Q: What does optB88-vdW//rev-vdW-DF2 give for chlorine adatom on the (110) face of CoSi2 with both cobalt and silicon in the terminating layer (remark: the same calculation in rev-vdW-DF2 missed its lab check)?
A: The adsorption energy ΔE_ads (exothermic negative) is -3.34 eV and the energy of formation from HCl(g) and H2(g) is -1.14 eV.

Q: What does scalar-relativistic ωB97M-V give for an isolated pair of neutral S and Br atoms (lowest electronic state found, head-on collision, by centre-of-mass energy) (remark: not checked against measurements)?
A: The classical turning point at 1000 eV is 0.519 Å and the classical turning point at 3000 eV is 0.343 Å.

Q: What does optB88-vdW//r2SCAN+rVV10 give for the reaction C5H4N* + H2O → pyridine + OH* at a full inhibitor layer of pyridine (bound by pyridine → C5H4N* + ½ H2; 4.5 per nm²) on bare TiN(100) slab (1.78 nm² cell) (remark: r2SCAN+rVV10 missed its lab check on layers' densities and losses)?
A: The activation energy Ea referenced to the adsorbed state is 0.26 eV, the apparent activation energy relative to the separated reactants is -0.63 eV, the energy change of reaction from isolated reactants to adsorbed products is -1.72 eV, the reaction energy from the separated reactants to the separated products is -0.46 eV and the desorption energy of the gaseous by-product is 1.26 eV.

Q: What does RPBE//rev-vdW-DF2 give for the reaction cyclo[CH(SiH)CHCHCHCH]* → cyclo[CH(Si)CHCHCHCH]* + H* on Si-terminated ZrSi2(021) (axes c < a < b) (remark: the barrier may be too low, as DFT didn't follow the whole path)?
A: The intrinsic activation energy of the surface step, from the adsorbed reactant is 0.07 eV.

Q: What does RPBE//r2SCAN+rVV10 give for the reaction O-TaCl4* + H2O → O-TaCl3(OH)* + HCl (co-reactant's ligand exchange; following O-H* + TaCl5 → O-TaCl4* + HCl; the grafted Ta is bonded to one O and one OH of the surface) on amorphous InGaZnO4 with 6.9 OH per nm² (1.16 nm² cell) (remark: r2SCAN+rVV10 missed its lab check on barriers; a higher saddle may lie on the way; one patch of a glass that a learned potential made)?
A: The TS energy vs. separated reactants is 0.47 eV and the reverse reaction barrier measured from an intermediate is 0.39 eV.

Task: estimate the r2SCAN result for a pair made of a B dopant on a Si site and a Ge dopant on a Si site in low quartz (silica) (charge -1, atom: Ge with 4 O at 1.71 to 1.76 Å, part of the defect).
Answer: ground-state partial charge on germanium from Bader analysis 2.56 e

Task: estimate the transition-state theory on r2SCAN+rVV10 result for the reaction triazole → C2H2N3* + H* (by C-H scission; triazole = 1,2,4-triazole) on bare Cu(111) (0.88 nm² cell, gas at 10 Pa) (remark: this method missed its lab check on sticking probabilities; assumes that the H is carried off; with estimated vibrations).
Answer: lg(r_net / s⁻¹) per site, competing pathways excluded, T = 150 °C -0.5, lg(r_net / s⁻¹) per site, competing pathways excluded, T = 250 °C -0.4, lg(r_net / s⁻¹) per site, competing pathways excluded, T = 350 °C -0.3 and lg(r_net / s⁻¹) per site, competing pathways excluded, T = 450 °C -0.2

Task: estimate the RPBE result for Cu3Au-type VIr3.
Answer: cell parameter a 3.851 Å
In experiments on it, a = 3.812 Å (L1_2).

Task: estimate the r2SCAN ΔSCF on r2SCAN+rVV10 geometries result for a Cl atom (bonded to W) of intact adsorbed WOCl4 on clean (010)-oriented NiSi surface (Pnma convention, b shorter than a and c) (coverage 0.89 per nm²) (remark: not checked against measurements; the thin slab distorts; the surface is metastable, as it has a lower form; at best metastable, as a reacted form is lower).
Answer: Cl 2p3/2 BE shift, initial-state part (adsorbate-free surface WF added, reference: Cl bonded to W in gas-phase WOCl4) -1.37 eV

Q: What does transition-state theory on r2SCAN+rVV10 give for the etch step *AlCl2 + *Cl → AlCl3(g) (the Al is an adatom, and takes Cl from the terrace) on NiAl(110) at a terrace Cl density of 1.1 per nm² (0.92 nm² cell) (remark: not checked against measurements; a higher saddle may lie on the way; the products lie above the transition state)?
A: The log10 of the rate constant for crossing the barrier (in s⁻¹) at 25 °C is 8.4, the log10 of the rate constant for crossing the barrier (in s⁻¹) at 250 °C is 10.2 and the log10 of the rate constant for crossing the barrier (in s⁻¹) at 600 °C is 11.2.

Q: What does PBEsol on r2SCAN+rVV10 geometries give for a free-standing (111) film of 8 cation layers cut from monoclinic (P21/c) Hf0.5Zr0.5O2 (Hf and Zr in alternate planes, with 4 H2O taken up on each face per 49 Å² cell) (remark: not checked against measurements)?
A: The relative energy (references: bulk monoclinic P21/c and free H2O, 0 K) is -45.1 meV per cation.

Task: estimate the r2SCAN result for Ni on a lattice site in tantalum (space group Im-3m) (remark: the same calculation in PBEsol missed its lab check).
Answer: one third of the trace of the isotropic elastic dipole tensor, Tr(P)/3 (positive if the defect expands the lattice) -9.3 eV